DFT results

According to HSE06 on r2SCAN geometries, an O atom (bonded to 3 In and 1 Ga; 2.49 Å from the defect) at an O vacancy holding one H (charge -1; as H on metal; the missing O was bonded to 2 In, 1 Ga and 1 Zn; nearest metals Ga at 1.6 Å, In at 2.1 Å, In at 2.2 Å, Zn at 2.9 Å and Zn at 3.0 Å) in amorphous In-Ga-Zn oxide (In:Ga:Zn = 3:2:1) (remark: such values missed their lab check; a learned potential made the glass; it may ionize in a larger cell; metals trap two of the electrons, and in HSE06 such forms are almost never as stable as charge +1) has a NQCC C_Q for ¹⁷O of -2.16 MHz.
According to r2SCAN, an O atom (bonded to 1 In and 2 Ga; 2.88 Å from the defect) at an O vacancy holding one H (charge +1; as H on metal; the missing O was bonded to 1 In and 2 Ga; nearest metals Ga at 1.8 Å, In at 2.3 Å, Zn at 2.8 Å, Zn at 2.8 Å and Zn at 3.1 Å) in In-Ga-Zn oxide (amorphous, 1:2:1 metal atomic ratio) (remark: such values missed their lab check; a learned potential made the glass) has a NQCC C_Q for ¹⁷O of 6.03 MHz and an EFG asymmetry parameter η of 0.41.
According to HSE06 on r2SCAN geometries, an O atom (bonded to 3 In and 1 Ga; 3.07 Å from the defect) at an O vacancy holding two H (charge 0; as two H on metals; the missing O was bonded to 3 Ga; nearest metals Ga at 2.0 Å, Ga at 2.1 Å, Ga at 2.5 Å, Ga at 3.4 Å and In at 3.5 Å) in a-InGaO (In:Ga = 1:5) (remark: such values missed their lab check; a learned potential made the glass) has a NQCC C_Q for ¹⁷O of -2.71 MHz.
At the HSE06 on r2SCAN geometries level, an O atom (neighbours Zn at 1.93 Å (which has 4 O), Zn at 1.98 Å (4 O), Zn at 1.99 Å (3 O), Zn at 2.23 Å (4 O); 3.94 Å from the defect) at an O vacancy (charge +2; the missing O was bonded to 4 Zn; nearest metals Zn at 2.0 Å, Zn at 2.2 Å, Zn at 2.6 Å, Zn at 2.9 Å and Zn at 3.3 Å) in amorphous Ga-Zn oxide (Ga:Zn = 1:5) (remark: such values missed their lab check; a learned potential made the glass) shows a NQCC C_Q for ¹⁷O of -2.14 MHz and an EFG asymmetry parameter η of 0.56.
At the r2SCAN level, an O atom (bonded to 3 Ga; 2.62 Å from the defect) at an O vacancy (charge +2; the missing O was bonded to 1 In and 2 Ga; nearest metals In at 1.8 Å, Ga at 2.2 Å, Ga at 2.5 Å, In at 3.2 Å and Ga at 3.5 Å) in In-Ga-Zn oxide (amorphous, 1:4:1 metal atomic ratio) (remark: such values missed their lab check; a learned potential made the glass; includes a lasting rearrangement of the glass) shows a NQCC C_Q for ¹⁷O of 5.95 MHz and an EFG asymmetry parameter η of 0.21.
According to r2SCAN, an O atom (bonded to 1 In, 2 Ga and 1 Zn; 2.62 Å from the defect) at an O vacancy holding one H (charge -1; as H on metal; the missing O was bonded to 1 In, 1 Ga and 2 Zn; nearest metals Ga at 1.7 Å, Zn at 1.9 Å, In at 2.1 Å, Zn at 2.2 Å and Zn at 3.4 Å) in amorphous InGaZnO4 (cooled at 270 K/ps) (remark: such values missed their lab check; a learned potential made the glass; metals trap two of the electrons, and in HSE06 such forms are almost never as stable as charge +1) has a NQCC C_Q for ¹⁷O of -2.85 MHz and an EFG asymmetry parameter η of 0.47.
At the r2SCAN level, an O atom (bonded to 2 In and 1 Zn; to 3 In and 1 Zn without the defect; 2.20 Å from the defect) at interstitial H (charge -1; as H on metal; nearest metals In at 1.8 Å, In at 1.9 Å, In at 2.8 Å, Ga at 3.1 Å and In at 3.5 Å) in In-Ga-Zn oxide (amorphous, 5:1:6 metal atomic ratio) (remark: such values missed their lab check; a learned potential made the glass; usually not the lowest form at this charge; includes a lasting rearrangement of the glass) shows a NQCC C_Q for ¹⁷O of 3.95 MHz and an EFG asymmetry parameter η of 0.24.
At the r2SCAN with semicore states level, an O atom (bonded to 3 In and 1 Zn at 1.98 to 2.26 Å) in amorphous In-Zn oxide (In:Zn = 1:3) (defect-free, quenched sample 7) (remark: such values missed their lab check; a learned potential made the glass; the sign means little, as η is near 1) shows a NQCC C_Q for ¹⁷O of 2.26 MHz.
At the LAK on r2SCAN geometries level, an O atom (bonded to 2 In and 2 Zn at 2.04 to 2.19 Å) in a-InZnO (In:Zn = 1:2) (defect-free, quenched sample 4) (remark: such values missed their lab check; a learned potential made the glass) shows a NQCC C_Q for ¹⁷O of 2.98 MHz.
At the LAK on r2SCAN geometries level, an O atom (bonded to 4 In; 2.44 Å from the defect) at an O vacancy holding one H (charge +1; as H on metal; the missing O was bonded to 4 In; nearest metals In at 2.0 Å, In at 2.4 Å, In at 2.5 Å, In at 2.7 Å and Zn at 3.1 Å) in a-InZnO (In:Zn = 5:1) (remark: such values missed their lab check; a learned potential made the glass) shows a NQCC C_Q for ¹⁷O of 2.22 MHz.
According to r2SCAN, an O atom (bonded to 1 In, 1 Ga and 1 Zn; to 2 In and 2 Zn without the defect; 2.87 Å from the defect) at interstitial H (charge -1; as a hydroxyl; nearest metals Zn at 2.6 Å, Zn at 2.7 Å, In at 2.7 Å, Ga at 3.0 Å and Zn at 3.2 Å) in In-Ga-Zn oxide (amorphous, 2:1:2 metal atomic ratio) (remark: such values missed their lab check; a learned potential made the glass; it may ionize in a larger cell; metals trap two of the electrons, and in HSE06 such forms are almost never as stable as charge +1; includes a lasting rearrangement of the glass) has a NQCC C_Q for ¹⁷O of 4.50 MHz and an EFG asymmetry parameter η of 0.46.
At the HSE06 on r2SCAN geometries level, an O atom (bonded to 2 In and 1 Zn; 2.43 Å from the defect) at an O vacancy holding two H (charge +2; as one H on metal and a hydroxyl; the missing O was bonded to 2 In and 1 Ga; nearest metals Ga at 1.8 Å, In at 2.1 Å, In at 2.5 Å, Ga at 2.9 Å and Zn at 3.1 Å) in In-Ga-Zn oxide (amorphous, 2:3:1 metal atomic ratio) (remark: such values missed their lab check; a learned potential made the glass) shows a NQCC C_Q for ¹⁷O of 5.76 MHz.
According to r2SCAN with semicore states, an O atom (bonded to 2 In and 1 Ga at 1.91 to 2.17 Å) in In-Ga-Zn oxide (amorphous, 4:1:1 metal atomic ratio) (defect-free, quenched sample 5) (remark: such values missed their lab check; a learned potential made the glass) has a NQCC C_Q for ¹⁷O of 3.15 MHz.
At the HSE06 on r2SCAN geometries level, an O atom (bonded to 1 Ga and 2 Zn; 3.73 Å from the defect) at interstitial H (charge -1; as a hydroxyl; nearest metals Zn at 2.4 Å, Zn at 2.4 Å, Zn at 2.4 Å, Zn at 2.7 Å and Ga at 2.9 Å) in a-GaZnO (Ga:Zn = 1:2) (remark: such values missed their lab check; a learned potential made the glass; it may ionize in a larger cell; metals trap two of the electrons, and in HSE06 such forms are almost never as stable as charge +1; includes a lasting rearrangement of the glass) shows a NQCC C_Q for ¹⁷O of -4.64 MHz.
At the r2SCAN level, an O atom (bonded to 3 In and 1 Ga; to 2 In and 1 Ga without the defect; 3.46 Å from the defect) at an O vacancy (charge +2; the missing O was bonded to 4 In; nearest metals In at 2.3 Å, In at 2.4 Å, In at 2.5 Å, In at 2.8 Å and In at 3.0 Å) in amorphous In-Ga oxide (In:Ga = 2:1) (remark: such values missed their lab check; a learned potential made the glass; the sign means little, as η is near 1) shows a NQCC C_Q for ¹⁷O of 3.06 MHz and an EFG asymmetry parameter η of 0.99.
At the HSE06 on r2SCAN geometries level, an O atom (bonded to 2 Ga and 2 Zn; to 2 Ga and 1 Zn without the defect; 3.73 Å from the defect) at an O vacancy (charge +2; the missing O was bonded to 1 Ga and 3 Zn; nearest metals Ga at 2.1 Å, Zn at 2.7 Å, Zn at 2.8 Å, Zn at 2.9 Å and Ga at 3.2 Å) in a-GaZnO (Ga:Zn = 1:1) (remark: such values missed their lab check; a learned potential made the glass; includes a lasting rearrangement of the glass) shows a NQCC C_Q for ¹⁷O of -2.80 MHz.
According to LAK on r2SCAN geometries, an O atom (bonded to 1 In and 2 Ga; to 2 In and 2 Ga without the defect; 3.63 Å from the defect) at an O vacancy holding one H (charge -1; as H on metal; the missing O was bonded to 1 In and 3 Ga; nearest metals Ga at 1.7 Å, Ga at 1.9 Å, Ga at 2.2 Å, In at 2.5 Å and Ga at 3.4 Å) in amorphous In-Ga oxide (In:Ga = 1:2) (remark: such values missed their lab check; a learned potential made the glass; it may ionize in a larger cell; metals trap two of the electrons, and in HSE06 such forms are almost never as stable as charge +1) has a NQCC C_Q for ¹⁷O of 5.06 MHz.
At the r2SCAN level, an O atom (bonded to 3 In; 3.17 Å from the defect) at an O vacancy holding two H (charge 0; as two H on metals; the missing O was bonded to 4 In; nearest metals In at 2.1 Å, In at 2.2 Å, In at 2.4 Å, In at 2.9 Å and In at 3.9 Å) in a-In<sub>2</sub>O<sub>3</sub> (remark: such values missed their lab check; a learned potential made the glass) shows a NQCC C_Q for ¹⁷O of 5.66 MHz and an EFG asymmetry parameter η of 0.45.
According to r2SCAN, an O atom (bonded to 3 Ga; 2.54 Å from the defect) at an O vacancy (charge +2; the missing O was bonded to 3 Ga; nearest metals Ga at 1.4 Å, Ga at 2.0 Å, Ga at 2.3 Å, Ga at 2.7 Å and Ga at 3.3 Å) in a-Ga<sub>2</sub>O<sub>3</sub> (remark: such values missed their lab check; a learned potential made the glass; the sign means little, as η is near 1) has a NQCC C_Q for ¹⁷O of 5.13 MHz and an EFG asymmetry parameter η of 0.91.
According to LAK on r2SCAN geometries, an O atom (bonded to 1 In, 1 Ga and 2 Zn; 3.43 Å from the defect) at an O vacancy (charge +2; the missing O was bonded to 4 Zn; nearest metals Zn at 1.9 Å, Zn at 2.0 Å, Zn at 2.2 Å, Zn at 2.5 Å and Zn at 3.4 Å) in In-Ga-Zn oxide (amorphous, 1:1:4 metal atomic ratio) (remark: such values missed their lab check; a learned potential made the glass; includes a lasting rearrangement of the glass) has a NQCC C_Q for ¹⁷O of 2.25 MHz.
According to r2SCAN, an O atom (bonded to 4 Zn; 3.57 Å from the defect) at an O vacancy (charge 0; the missing O was bonded to 1 Ga and 3 Zn; nearest metals Zn at 1.7 Å, Zn at 1.7 Å, Zn at 1.9 Å, Ga at 2.1 Å and Ga at 3.3 Å) in amorphous In-Ga-Zn oxide (In:Ga:Zn = 1:3:6) (remark: such values missed their lab check; a learned potential made the glass) has a NQCC C_Q for ¹⁷O of -1.39 MHz and an EFG asymmetry parameter η of 0.77.
At the r2SCAN level, an O atom (bonded to 2 In and 2 Zn; 2.82 Å from the defect) at interstitial H (charge -1; as H on metal; nearest metals Zn at 1.7 Å, Zn at 1.7 Å, Zn at 2.1 Å, In at 3.4 Å and Zn at 3.5 Å) in a-InZnO (In:Zn = 1:1) (remark: such values missed their lab check; a learned potential made the glass; usually not the lowest form at this charge; includes a lasting rearrangement of the glass; the sign means little, as η is near 1) shows a NQCC C_Q for ¹⁷O of -1.64 MHz and an EFG asymmetry parameter η of 0.99.
At the LAK on r2SCAN geometries level, an O atom (bonded to 2 Ga and 2 Zn; 3.72 Å from the defect) at an O vacancy holding two H (charge +2; as one H on metal and a hydroxyl; the missing O was bonded to 2 Ga and 1 Zn; nearest metals Zn at 1.7 Å, Ga at 1.8 Å, Ga at 3.1 Å, Ga at 3.3 Å and Ga at 3.3 Å) in a-GaZnO (Ga:Zn = 2:1) (remark: such values missed their lab check; a learned potential made the glass; includes a lasting rearrangement of the glass) shows a NQCC C_Q for ¹⁷O of 3.15 MHz.
According to r2SCAN, an O atom (bonded to 2 Ga and 1 Zn; 2.98 Å from the defect) at an O vacancy with one H 3.6 Å away (charge -1; as H on metal; the missing O was bonded to 1 Ga and 3 Zn; the metals nearest to the vacant site are Zn at 1.2 Å, Ga at 1.6 Å, Zn at 2.4 Å, Ga at 3.0 Å and Ga at 3.5 Å) in In-Ga-Zn oxide (amorphous, 1:3:2 metal atomic ratio) (remark: such values missed their lab check; a learned potential made the glass; metals trap two of the electrons, and in HSE06 such forms are almost never as stable as charge +1) has a NQCC C_Q for ¹⁷O of 3.91 MHz and an EFG asymmetry parameter η of 0.75.
According to r2SCAN with semicore states, an O atom (bonded to 4 In at 2.14 to 2.37 Å) in In-Ga-Zn oxide (amorphous, 3:1:1 metal atomic ratio) (defect-free, quenched sample 6) (remark: such values missed their lab check; a learned potential made the glass) has a NQCC C_Q for ¹⁷O of -2.91 MHz.
At the LAK on r2SCAN geometries level, an O atom (bonded to 3 In and 1 Ga at 1.98 to 2.26 Å) in a-InGaO (In:Ga = 3:1) (defect-free, quenched sample 6) (remark: such values missed their lab check; a learned potential made the glass) shows a NQCC C_Q for ¹⁷O of -2.37 MHz.
At the LAK on r2SCAN geometries level, an O atom (bonded to 3 In and 1 Zn; 3.17 Å from the defect) at an O vacancy holding two H (charge 0; as two H on metals; the missing O was bonded to 4 In; nearest metals In at 2.1 Å, In at 2.3 Å, In at 2.4 Å, In at 2.8 Å and Zn at 3.7 Å) in a-InZnO (In:Zn = 2:1) (remark: such values missed their lab check; a learned potential made the glass) shows a NQCC C_Q for ¹⁷O of -1.83 MHz.
At the r2SCAN level, an O atom (bonded to 3 Ga and 1 Zn; 2.55 Å from the defect) at an O vacancy with one H 2.9 Å away (charge -1; as H on metal; the missing O was bonded to 3 Ga; the metals nearest to the vacant site are Ga at 1.5 Å, Ga at 1.6 Å, Ga at 2.1 Å, Ga at 3.1 Å and Ga at 3.5 Å) in a-GaZnO (Ga:Zn = 5:1) (remark: such values missed their lab check; a learned potential made the glass; metals trap two of the electrons) shows a NQCC C_Q for ¹⁷O of 2.25 MHz and an EFG asymmetry parameter η of 0.51.